Relaxed structures from a DFT study of Si on C's site near the interface of nitrided SiO2 on the polar faces of 4H-SiC

They can include metastable forms and reference structures, such as a clean host or a free molecule. Learned potentials proposed many of the starting structures, and made any amorphous part.

A periodic cell (C82H3N13O62Si123, charge +2, net moment 2 μB), relaxed in r2SCAN:
283
Lattice="11.0972 0 0 -0.4268 11.089 0 -0.4669 -0.38 26.8402" pbc="T T T"
C 7.985 0.71 0.527
C 2.028 2.069 0.694
C 6.348 6.521 0.736
C 3.291 7.294 0.669
C 0.213 7.956 0.661
C 10.131 2.948 0.775
C 1.221 5.072 0.843
N 5.413 9.572 0.843
N 5.01 1.386 0.903
N 8.377 8.794 0.871
N 2.454 10.259 0.927
N 10.546 10.98 0.882
N 7.098 3.616 0.961
N 4.199 4.298 0.953
N 9.254 5.832 0.998
Si 5.034 7.859 1.249
Si 7.108 10.018 1.225
Si 1.58 0.335 1.319
Si 9.724 1.146 1.27
Si 6.686 1.91 1.326
Si 3.762 2.603 1.318
Si 1.999 8.558 1.297
Si 10.047 9.296 1.257
Si 4.15 10.764 1.32
Si 0.766 3.346 1.387
Si 8.781 4.143 1.406
Si 5.847 4.787 1.413
Si 2.95 5.525 1.402
Si -0.154 6.259 1.442
Si 8.052 7.083 1.382
C 1.584 0.388 3.237
C 9.677 1.14 3.185
C 6.712 1.864 3.227
C 3.723 2.612 3.224
C 4.999 7.78 3.18
C 2.004 8.498 3.205
C 10.122 9.244 3.186
C 7.134 10.034 3.17
C 4.157 10.734 3.216
C 0.749 3.355 3.263
C 8.834 4.095 3.284
C 5.861 4.838 3.287
C 2.888 5.572 3.279
C -0.115 6.298 3.302
C 7.983 7.065 3.265
Si 3.327 0.889 3.813
Si 0.281 1.634 3.811
Si 6.703 8.303 3.84
Si 3.719 9.011 3.834
Si 0.72 9.724 3.805
Si 8.839 10.494 3.818
Si 6.287 0.147 3.854
Si 8.406 2.363 3.867
Si 5.436 3.102 3.872
Si 2.459 3.839 3.881
Si 10.546 4.575 3.898
Si 7.561 5.336 3.901
Si 4.589 6.071 3.885
Si 1.595 6.789 3.886
Si 9.691 7.543 3.884
C 3.346 0.898 5.713
C 0.273 1.647 5.717
C 0.723 9.713 5.728
C 8.839 10.485 5.742
C 6.284 0.141 5.77
C 8.412 2.357 5.773
C 5.442 3.106 5.771
C 2.451 3.841 5.78
C 10.548 4.584 5.788
C 7.564 5.329 5.79
C 4.584 6.069 5.784
C 1.591 6.795 5.788
C 9.688 7.545 5.781
C 6.698 8.286 5.762
C 3.717 9.008 5.76
Si 1.604 0.4 6.048
Si 9.678 1.111 6.374
Si 6.706 1.866 6.401
Si 3.744 2.626 6.379
Si 0.738 3.363 6.378
Si 8.835 4.089 6.394
Si 5.862 4.834 6.405
Si 2.883 5.57 6.398
Si -0.129 6.317 6.397
Si 7.979 7.051 6.405
Si 5.002 7.785 6.404
Si 2.023 8.509 6.4
Si 10.104 9.261 6.396
Si 7.131 9.999 6.391
Si 4.156 10.725 6.383
Si 1.569 0.363 8.255
C 9.635 1.123 8.27
C 6.689 1.873 8.301
C 3.791 2.661 8.278
C 0.71 3.404 8.276
C 8.827 4.09 8.277
C 5.867 4.837 8.303
C 2.882 5.551 8.289
C -0.145 6.329 8.284
C 7.968 7.029 8.307
C 4.995 7.775 8.309
C 2.012 8.459 8.319
C 10.068 9.212 8.307
C 7.136 9.992 8.299
C 4.182 10.725 8.305
Si 7.944 0.636 8.945
Si 2.111 2.362 8.945
Si 10.081 2.844 8.88
Si 7.133 3.598 8.94
Si 1.153 5.144 8.895
Si 9.261 5.803 8.938
Si 5.001 1.375 8.957
Si 4.19 4.362 8.953
Si 6.279 6.542 8.951
Si 3.309 7.238 8.969
Si 0.278 8.018 8.976
Si 8.382 8.729 8.953
Si 5.458 9.474 8.959
Si 2.628 10.035 9.079
Si 10.299 10.897 9.06
C 10.075 2.828 10.731
C 7.975 0.631 10.843
C 4.987 1.361 10.85
C 2.042 2.084 10.787
C 7.133 3.595 10.837
C 1.158 5.109 10.758
C 9.266 5.797 10.843
C 6.271 6.54 10.848
C 8.404 8.767 10.848
C -0.16 -0.119 10.919
C 4.149 4.326 10.862
C 3.279 7.258 10.873
C 0.273 8.018 10.882
C 5.415 9.478 10.857
C 2.447 10.194 10.929
Si 0.698 3.353 11.175
Si 1.574 0.381 11.528
Si 9.68 1.15 11.492
Si 6.696 1.876 11.469
Si 3.723 2.605 11.502
Si 8.854 4.065 11.459
Si 5.867 4.82 11.503
Si 2.842 5.53 11.515
Si -0.133 6.273 11.516
Si 7.982 7.037 11.464
Si 4.986 7.743 11.52
Si 1.977 8.461 11.541
Si 10.096 9.254 11.539
Si 7.119 9.995 11.485
Si 4.164 10.726 11.515
C 0.744 3.31 12.898
C 6.683 1.88 13.332
C 7.995 7.05 13.323
C 9.718 1.169 13.374
C 3.692 2.604 13.395
C 8.9 4.043 13.374
C 5.904 4.826 13.41
C 2.824 5.494 13.444
C 4.967 7.716 13.433
C 1.966 8.468 13.405
C 10.106 9.297 13.428
C 7.109 10.003 13.366
C 4.143 10.706 13.386
C 1.593 0.402 13.504
C -0.129 6.242 13.463
Si 0.356 1.825 13.927
Si 2.219 3.729 13.918
Si -0.381 4.381 13.926
Si 6.26 0.158 13.988
Si 3.336 0.88 14.039
Si 8.4 2.358 13.967
Si 5.428 3.125 14.026
Si 7.66 5.326 13.954
Si 9.669 7.57 14
Si 6.697 8.256 14.002
Si 3.684 8.973 13.964
Si 8.798 10.546 13.988
Si 4.552 5.956 14.082
Si 1.566 6.719 14.122
Si 0.715 9.726 14.111
C 0.737 3.29 15.208
H 6.704 8.249 15.481
O 8.383 2.195 15.6
O 7.954 5.441 15.562
O 3.485 8.938 15.581
O 8.547 10.74 15.613
N 6.3 0.411 15.72
O 3.635 0.968 15.656
O 4.548 5.676 15.713
N 9.497 7.766 15.7
N 5.374 3.103 15.774
N 0.736 9.417 15.847
N 1.637 6.785 15.886
Si 7.92 0.757 16.241
Si 5.054 1.465 16.331
H 0.709 3.271 16.297
Si 2.137 8.427 16.335
Si 8.987 6.306 16.469
O 10.366 5.432 16.704
Si -0.627 8.768 16.735
Si 5.008 4.498 16.766
Si 0.615 6.242 17.207
O 6.124 5.173 17.731
O 0.033 7.672 17.743
O 7.911 0.873 17.811
O 3.902 3.929 17.842
O 8.227 6.759 17.784
O 9.751 9.685 17.848
O 4.903 1.522 17.939
O 2.601 8.404 17.853
O 1.167 5.641 18.622
Si 6.872 6.346 18.558
O 5.957 7.675 18.705
O 0.285 0.64 18.838
Si 3.989 2.596 18.782
O 2.514 1.986 18.991
Si 10.01 10.466 19.241
Si 7.619 0.382 19.32
O 6.026 10.339 19.35
Si 2.473 8.846 19.392
O 2.078 10.413 19.382
Si 1.723 0.731 19.588
O 9.005 -0.246 19.816
Si 5.538 8.832 19.766
O 7.433 5.801 19.961
Si 0.688 6.362 20.043
O 3.95 8.768 20.026
O 10.147 6.207 20.122
O 1.432 7.823 20.111
O 7.411 1.736 20.17
O 4.636 2.836 20.23
O -0.375 9.79 20.568
Si 8.811 5.521 20.769
O 8.932 3.895 20.893
O 1.415 0.847 21.188
O 6.239 8.434 21.159
Si 7.926 2.712 21.37
O 1.204 5.627 21.394
Si 5.131 2.624 21.751
Si 0.209 10.652 21.838
O 6.554 3.381 21.939
O 5.419 1.072 22.146
O 8.586 6.162 22.227
O 7.575 10.437 22.169
O 8.669 1.837 22.518
Si 6.599 9.207 22.515
O 10.525 0.015 22.785
O 3.981 3.128 22.754
O 1.264 9.882 22.802
Si 8.974 0.321 23.003
Si 1.304 5.779 22.993
O 5.292 9.804 23.25
O 2.365 6.919 23.429
Si 5.266 0.235 23.521
Si 7.731 6.627 23.492
O 7.336 8.179 23.478
O 1.828 4.378 23.578
O 6.4 5.715 23.654
O -0.09 6.144 23.719
O 3.709 0.224 23.877
Si 3.19 3.667 24.04
Si 2.033 10.347 24.155
O 8.628 0.012 24.577
O 4.597 7.321 24.718
O 6.131 0.871 24.764
O 4.207 4.681 24.788
Si 5.304 5.862 24.818
O 8.634 6.539 24.815
Si 2.998 7.524 24.775
O 2.568 9.053 24.944
O 1.499 0.122 25.126
O 2.658 2.532 25.071
Si 10.129 6.059 25.07
O -0.057 2.16 25.188
O 8.259 2.38 25.338
Si 7.593 0.875 25.483
O 9.991 4.478 25.451
Si 1.422 1.653 25.648
Si 9.731 2.919 25.786
O 2.522 6.694 26.106
O -0.279 7.151 26.103
O 6.149 5.855 26.197
H 0.8 4.705 26.592

A periodic cell (C82H3N13O62Si123), relaxed in r2SCAN:
283
Lattice="11.0972 0 0 -0.4268 11.089 0 -0.4669 -0.38 26.8402" pbc="T T T"
C 7.98 0.702 0.527
C 2.025 2.062 0.692
C 6.342 6.515 0.744
C 3.291 7.287 0.674
C 0.21 7.95 0.665
C 10.127 2.941 0.776
C 1.217 5.066 0.841
N 5.409 9.561 0.842
N 5.005 1.378 0.901
N 4.196 4.291 0.948
N 8.369 8.784 0.862
N 2.451 10.25 0.918
N 10.54 10.972 0.872
N 7.095 3.608 0.958
N 9.251 5.825 0.993
Si 7.103 10.005 1.236
Si 1.575 0.325 1.334
Si 9.722 1.135 1.281
Si 6.679 1.903 1.337
Si 3.759 2.595 1.333
Si 5.03 7.851 1.267
Si 2 8.548 1.304
Si 10.04 9.288 1.265
Si 4.144 10.754 1.333
Si 0.764 3.341 1.396
Si 8.777 4.136 1.417
Si 5.843 4.778 1.422
Si 2.946 5.517 1.411
Si 8.048 7.076 1.39
Si -0.157 6.253 1.451
C 1.577 0.378 3.227
C 9.671 1.133 3.18
C 6.707 1.856 3.229
C 3.717 2.601 3.224
C 4.996 7.772 3.187
C 2.003 8.486 3.195
C 10.115 9.234 3.174
C 7.13 10.026 3.17
C 4.153 10.725 3.216
C 0.746 3.347 3.259
C 8.831 4.088 3.285
C 5.857 4.829 3.289
C 2.885 5.562 3.281
C -0.118 6.29 3.303
C 7.979 7.056 3.266
Si 3.315 0.876 3.833
Si 0.278 1.625 3.826
Si 3.712 9.005 3.845
Si 0.716 9.708 3.813
Si 8.839 10.487 3.825
Si 6.28 0.138 3.864
Si 8.403 2.354 3.876
Si 5.427 3.092 3.884
Si 2.454 3.827 3.893
Si 10.546 4.566 3.909
Si 7.557 5.328 3.911
Si 4.585 6.062 3.896
Si 1.594 6.783 3.895
Si 9.688 7.538 3.891
Si 6.701 8.296 3.851
C 3.335 0.883 5.71
C 0.266 1.638 5.702
C 0.718 9.688 5.69
C 8.84 10.481 5.74
C 6.282 0.135 5.771
C 8.405 2.353 5.773
C 5.433 3.098 5.776
C 2.447 3.83 5.783
C 10.547 4.576 5.792
C 7.559 5.324 5.793
C 4.582 6.062 5.787
C 1.591 6.784 5.789
C 9.684 7.537 5.781
C 6.697 8.281 5.764
C 3.713 9.002 5.762
Si 1.58 0.367 6.11
Si 9.682 1.112 6.382
Si 6.7 1.861 6.41
Si 3.731 2.602 6.398
Si 0.734 3.343 6.396
Si 8.834 4.084 6.402
Si 5.857 4.825 6.415
Si 2.879 5.556 6.411
Si -0.129 6.311 6.406
Si 7.978 7.046 6.412
Si 4.997 7.782 6.414
Si 2.013 8.507 6.41
Si 10.116 9.257 6.398
Si 7.135 9.996 6.4
Si 4.148 10.724 6.402
Si 1.582 0.357 8.256
C 9.614 1.13 8.272
C 6.68 1.871 8.306
C 3.785 2.652 8.287
C 0.712 3.416 8.287
C 8.827 4.092 8.28
C 5.867 4.835 8.307
C 2.888 5.541 8.295
C -0.14 6.337 8.288
C 7.972 7.03 8.309
C 5.002 7.771 8.313
C 2.03 8.441 8.323
C 10.078 9.217 8.305
C 7.15 9.987 8.301
C 4.213 10.708 8.312
Si 7.944 0.643 8.936
Si 10.089 2.846 8.879
Si 7.132 3.596 8.938
Si 1.151 5.138 8.895
Si 9.267 5.807 8.935
Si 6.28 6.543 8.947
Si 8.4 8.739 8.943
Si 5.465 9.483 8.949
Si 4.99 1.367 8.952
Si 2.09 2.314 8.959
Si 4.182 4.345 8.95
Si 3.304 7.238 8.959
Si 0.293 8.033 8.965
Si 10.319 10.93 9.031
Si 2.605 10.072 9.054
C 10.088 2.835 10.734
C 7.978 0.637 10.843
C 2.055 2.113 10.809
C 7.139 3.598 10.84
C 1.165 5.117 10.764
C 9.274 5.803 10.844
C 6.28 6.544 10.849
C 8.414 8.773 10.846
C -0.154 -0.106 10.913
C 4.986 1.365 10.855
C 4.157 4.332 10.868
C 3.286 7.263 10.875
C 0.283 8.027 10.883
C 5.425 9.482 10.859
C 2.459 10.198 10.941
Si 0.724 3.353 11.192
Si 1.592 0.395 11.498
Si 9.69 1.153 11.48
Si 6.695 1.876 11.46
Si 3.714 2.613 11.502
Si 8.866 4.067 11.454
Si 5.871 4.824 11.494
Si 2.849 5.539 11.506
Si -0.121 6.283 11.508
Si 7.991 7.045 11.454
Si 4.992 7.75 11.507
Si 1.993 8.478 11.531
Si 10.108 9.271 11.521
Si 7.125 9.999 11.473
Si 4.162 10.723 11.507
C 0.724 3.341 12.914
C 6.685 1.888 13.333
C 8 7.059 13.322
C 9.72 1.181 13.374
C 3.694 2.618 13.407
C 8.899 4.056 13.38
C 5.906 4.834 13.412
C 2.826 5.504 13.448
C 4.972 7.725 13.432
C 1.971 8.477 13.41
C 10.111 9.308 13.425
C 7.116 10.012 13.364
C 4.149 10.714 13.392
C 1.594 0.418 13.509
C -0.129 6.256 13.469
Si 0.359 1.842 13.927
Si 2.212 3.74 13.922
Si -0.379 4.389 13.939
Si 7.661 5.335 13.947
Si 6.263 0.164 13.978
Si 3.337 0.89 14.033
Si 8.403 2.368 13.958
Si 5.426 3.132 14.017
Si 9.676 7.582 13.988
Si 6.702 8.266 13.992
Si 3.689 8.983 13.959
Si 8.806 10.558 13.977
Si 4.554 5.966 14.073
Si 1.568 6.73 14.111
Si 0.721 9.745 14.097
C 0.738 3.302 15.232
H 6.712 8.258 15.473
O 8.384 2.205 15.599
O 7.948 5.456 15.564
O 3.495 8.939 15.584
O 8.555 10.746 15.612
N 6.306 0.415 15.722
O 3.639 0.972 15.661
O 4.554 5.686 15.716
N 9.503 7.776 15.699
N 5.382 3.108 15.778
N 0.741 9.43 15.848
N 1.635 6.794 15.889
Si 7.926 0.764 16.225
Si 5.06 1.469 16.32
H 0.729 3.271 16.321
Si 2.138 8.437 16.321
Si 8.984 6.321 16.459
O 10.356 5.445 16.726
Si -0.62 8.776 16.724
Si 5.01 4.5 16.752
Si 0.612 6.256 17.2
O 6.121 5.172 17.737
O 7.923 0.876 17.803
O 3.906 3.937 17.843
O 8.224 6.772 17.782
O 0.032 7.685 17.75
O 2.597 8.422 17.848
O 9.752 9.69 17.847
O 4.907 1.523 17.936
Si 6.871 6.349 18.546
O 1.166 5.653 18.621
O 5.952 7.676 18.703
O 0.287 0.648 18.837
Si 3.996 2.6 18.771
O 2.518 1.995 18.997
Si 10.011 10.472 19.232
Si 7.624 0.388 19.305
O 6.033 10.341 19.347
Si 2.472 8.855 19.385
O 2.081 10.424 19.398
Si 1.724 0.741 19.589
O 9.01 -0.233 19.817
Si 5.538 8.836 19.759
O 7.43 5.808 19.955
Si 0.685 6.374 20.035
O 3.95 8.778 20.022
O 10.143 6.217 20.123
O 1.436 7.833 20.115
O 7.409 1.739 20.161
O 4.639 2.835 20.225
O -0.375 9.798 20.564
Si 8.806 5.526 20.763
O 8.929 3.899 20.887
O 1.405 0.861 21.188
O 6.236 8.435 21.154
Si 7.924 2.712 21.362
O 1.195 5.635 21.389
Si 5.13 2.621 21.745
Si 0.206 10.659 21.835
O 6.553 3.379 21.934
O 5.425 1.07 22.14
O 8.579 6.16 22.223
O 7.577 10.431 22.164
O 8.668 1.833 22.506
Si 6.598 9.204 22.512
O 3.978 3.119 22.747
O 10.52 0.014 22.783
O 1.264 9.888 22.792
Si 8.968 0.319 23.005
Si 1.293 5.779 22.99
O 5.292 9.805 23.243
O 2.347 6.924 23.426
Si 5.269 0.237 23.52
Si 7.729 6.619 23.495
O 7.332 8.172 23.471
O 1.829 4.376 23.558
O 6.401 5.705 23.655
O -0.102 6.13 23.716
O 3.709 0.227 23.86
Si 3.184 3.661 24.034
Si 2.033 10.35 24.149
O 8.617 0.004 24.571
O 4.593 7.316 24.671
O 6.133 0.87 24.758
O 4.206 4.675 24.772
Si 5.299 5.86 24.816
O 8.635 6.537 24.811
Si 2.997 7.521 24.771
O 2.577 9.055 24.925
O 1.496 0.125 25.11
O 2.648 2.527 25.057
Si 10.126 6.049 25.079
O -0.06 2.155 25.185
O 8.261 2.367 25.33
O 9.98 4.466 25.439
Si 7.591 0.866 25.499
Si 1.417 1.649 25.66
Si 9.728 2.909 25.798
O 2.539 6.689 26.097
O -0.278 7.142 26.098
O 6.133 5.866 26.194
H 0.8 4.704 26.591

A periodic cell (C82H3N13O62Si123, charge +1, net moment 1 μB), relaxed in r2SCAN:
283
Lattice="11.0972 0 0 -0.4268 11.089 0 -0.4669 -0.38 26.8402" pbc="T T T"
C 7.98 0.715 0.528
C 2.025 2.076 0.695
C 6.344 6.529 0.743
C 3.289 7.302 0.678
C 0.209 7.965 0.668
C 10.127 2.955 0.776
C 1.218 5.08 0.843
N 5.409 9.578 0.847
N 5.005 1.392 0.905
N 8.373 8.8 0.872
N 2.45 10.266 0.927
N 10.542 10.986 0.881
N 7.094 3.622 0.961
N 4.195 4.305 0.954
N 9.252 5.84 0.998
Si 7.104 10.022 1.234
Si 1.576 0.341 1.331
Si 9.721 1.151 1.277
Si 6.681 1.916 1.333
Si 3.759 2.609 1.328
Si 5.03 7.866 1.262
Si 1.997 8.565 1.307
Si 10.043 9.303 1.267
Si 4.144 10.77 1.331
Si 0.763 3.355 1.391
Si 8.777 4.15 1.412
Si 5.843 4.793 1.419
Si 2.946 5.532 1.409
Si -0.157 6.267 1.449
Si 8.05 7.09 1.389
C 1.578 0.397 3.236
C 9.67 1.147 3.182
C 6.707 1.87 3.23
C 3.718 2.617 3.228
C 4.996 7.786 3.188
C 2 8.506 3.209
C 10.12 9.251 3.187
C 7.13 10.04 3.174
C 4.153 10.741 3.222
C 0.746 3.363 3.26
C 8.831 4.102 3.285
C 5.857 4.844 3.29
C 2.884 5.579 3.283
C -0.118 6.306 3.305
C 7.981 7.071 3.269
Si 3.318 0.893 3.829
Si 0.274 1.644 3.818
Si 6.701 8.31 3.849
Si 3.715 9.019 3.847
Si 0.717 9.734 3.82
Si 8.837 10.501 3.825
Si 6.282 0.152 3.863
Si 8.402 2.369 3.872
Si 5.43 3.107 3.879
Si 2.454 3.844 3.887
Si 10.544 4.582 3.903
Si 7.558 5.343 3.907
Si 4.585 6.077 3.893
Si 1.593 6.799 3.895
Si 9.688 7.552 3.891
C 3.337 0.901 5.721
C 0.261 1.659 5.703
C 0.722 9.723 5.731
C 8.838 10.492 5.744
C 6.281 0.146 5.774
C 8.405 2.364 5.774
C 5.437 3.111 5.774
C 2.447 3.846 5.782
C 10.545 4.592 5.79
C 7.561 5.335 5.793
C 4.583 6.074 5.787
C 1.59 6.803 5.793
C 9.687 7.551 5.784
C 6.697 8.291 5.766
C 3.715 9.014 5.767
Si 1.582 0.423 6.088
Si 9.674 1.121 6.379
Si 6.701 1.871 6.407
Si 3.739 2.625 6.385
Si 0.731 3.365 6.379
Si 8.832 4.095 6.398
Si 5.859 4.838 6.411
Si 2.88 5.574 6.405
Si -0.129 6.324 6.403
Si 7.978 7.057 6.411
Si 5 7.791 6.414
Si 2.02 8.521 6.417
Si 10.107 9.268 6.404
Si 7.133 10.005 6.401
Si 4.153 10.732 6.403
Si 1.577 0.341 8.274
C 9.613 1.129 8.272
C 6.683 1.875 8.305
C 3.789 2.655 8.28
C 0.711 3.401 8.277
C 8.828 4.094 8.278
C 5.868 4.837 8.306
C 2.887 5.549 8.293
C -0.14 6.334 8.287
C 7.972 7.031 8.31
C 5.002 7.775 8.315
C 2.027 8.457 8.329
C 10.075 9.214 8.309
C 7.149 9.989 8.303
C 4.215 10.713 8.316
Si 7.94 0.642 8.939
Si 2.111 2.358 8.942
Si 10.078 2.843 8.877
Si 7.133 3.598 8.939
Si 1.156 5.144 8.894
Si 9.265 5.808 8.937
Si 8.394 8.736 8.949
Si 5.001 1.367 8.955
Si 4.189 4.359 8.952
Si 6.281 6.545 8.95
Si 3.308 7.245 8.967
Si 0.292 8.031 8.973
Si 5.468 9.483 8.955
Si 10.3 10.92 9.039
Si 2.626 10.074 9.082
C 10.079 2.828 10.729
C 7.977 0.631 10.844
C 2.047 2.082 10.781
C 7.137 3.593 10.838
C 1.163 5.108 10.758
C 9.273 5.798 10.844
C 8.412 8.767 10.849
C -0.156 -0.115 10.915
C 4.99 1.357 10.854
C 4.153 4.323 10.864
C 6.278 6.538 10.85
C 3.286 7.256 10.877
C 0.284 8.021 10.885
C 5.425 9.476 10.862
C 2.462 10.191 10.952
Si 0.704 3.349 11.172
Si 1.583 0.372 11.517
Si 9.685 1.145 11.485
Si 6.699 1.872 11.466
Si 3.726 2.599 11.498
Si 8.86 4.064 11.454
Si 5.871 4.819 11.499
Si 2.849 5.53 11.511
Si -0.124 6.277 11.51
Si 7.989 7.039 11.46
Si 4.993 7.743 11.515
Si 1.992 8.466 11.542
Si 10.104 9.258 11.53
Si 7.125 9.993 11.481
Si 4.168 10.716 11.52
C 0.747 3.312 12.895
C 6.689 1.88 13.334
C 8.001 7.05 13.323
C 9.722 1.17 13.373
C 3.696 2.603 13.397
C 8.905 4.045 13.373
C 5.909 4.825 13.41
C 2.829 5.493 13.446
C 4.974 7.716 13.435
C 1.973 8.466 13.413
C 10.113 9.298 13.427
C 7.117 10.004 13.368
C 4.153 10.705 13.397
C 1.598 0.404 13.508
C -0.123 6.243 13.463
Si 0.362 1.825 13.923
Si 2.223 3.728 13.915
Si -0.374 4.378 13.922
Si 6.267 0.157 13.988
Si 3.341 0.878 14.038
Si 8.406 2.359 13.962
Si 5.431 3.124 14.02
Si 7.665 5.325 13.95
Si 9.677 7.57 13.994
Si 6.704 8.257 13.999
Si 3.692 8.973 13.967
Si 8.806 10.547 13.984
Si 4.557 5.957 14.078
Si 1.572 6.719 14.119
Si 0.721 9.728 14.107
C 0.74 3.292 15.209
H 6.713 8.249 15.479
O 8.389 2.199 15.599
O 7.957 5.441 15.562
O 3.494 8.933 15.587
O 8.556 10.742 15.615
N 6.309 0.413 15.725
O 3.641 0.968 15.66
O 4.554 5.679 15.714
N 9.505 7.763 15.7
N 5.379 3.104 15.775
N 0.74 9.418 15.85
N 1.64 6.784 15.891
Si 7.929 0.76 16.235
Si 5.061 1.465 16.327
H 0.716 3.27 16.297
Si 2.14 8.428 16.33
Si 8.991 6.306 16.464
O 10.367 5.431 16.716
Si -0.622 8.767 16.732
Si 5.011 4.497 16.759
Si 0.617 6.244 17.207
O 6.123 5.171 17.735
O 0.034 7.673 17.749
O 7.924 0.877 17.809
O 3.905 3.932 17.841
O 8.23 6.758 17.782
O 4.909 1.524 17.939
O 2.598 8.413 17.854
O 9.751 9.68 17.85
O 1.169 5.645 18.628
Si 6.875 6.346 18.551
O 5.962 7.678 18.702
O 0.292 0.636 18.831
Si 3.994 2.599 18.777
O 2.518 1.989 18.992
Si 10.013 10.466 19.237
Si 7.626 0.388 19.314
O 6.034 10.341 19.348
Si 2.476 8.85 19.392
O 2.087 10.419 19.399
Si 1.726 0.734 19.588
O 9.012 -0.236 19.818
Si 5.544 8.835 19.76
O 7.432 5.806 19.959
Si 0.687 6.369 20.043
O 3.956 8.77 20.022
O 10.146 6.215 20.125
O 1.437 7.829 20.116
O 7.413 1.74 20.166
O 4.636 2.84 20.228
O -0.373 9.793 20.567
Si 8.809 5.527 20.769
O 8.932 3.901 20.892
O 1.406 0.858 21.186
O 6.242 8.437 21.156
Si 7.925 2.716 21.367
O 1.199 5.635 21.397
Si 5.13 2.629 21.749
Si 0.206 10.658 21.837
O 6.553 3.385 21.935
O 5.42 1.077 22.143
O 8.581 6.166 22.227
O 7.574 10.441 22.168
O 8.668 1.839 22.514
Si 6.597 9.21 22.513
O 10.52 0.017 22.784
O 3.98 3.133 22.752
O 1.264 9.891 22.799
Si 8.97 0.325 23.005
Si 1.298 5.787 22.997
O 5.289 9.809 23.243
O 2.354 6.93 23.432
Si 5.267 0.241 23.52
Si 7.729 6.63 23.496
O 7.332 8.182 23.476
O 1.829 4.386 23.574
O 6.399 5.718 23.657
O -0.096 6.145 23.723
O 3.708 0.233 23.868
Si 3.188 3.671 24.04
Si 2.032 10.357 24.154
O 8.623 0.013 24.576
O 4.594 7.327 24.698
O 6.132 0.874 24.76
O 4.207 4.685 24.785
Si 5.301 5.87 24.82
O 8.633 6.546 24.815
Si 2.996 7.532 24.778
O 2.573 9.064 24.938
O 1.497 0.133 25.119
O 2.654 2.536 25.066
Si 10.126 6.064 25.079
O -0.059 2.167 25.187
O 8.26 2.38 25.334
O 9.983 4.481 25.447
Si 7.592 0.877 25.492
Si 1.419 1.659 25.656
Si 9.728 2.922 25.793
O 2.527 6.704 26.107
O -0.282 7.157 26.105
O 6.141 5.871 26.198
H 0.799 4.718 26.593
